NiScGe (space group P-62m) by r²SCAN -> basal-plane resistivity due to electron-phonon scattering at 300 K 38.63 uOhm cm, ρ<sub>c</sub> (phonon-limited, 300 K) 17.92 uOhm cm, electron-phonon coupling parameter 0.286, mean free path of electrons at 300 K 5.951 nm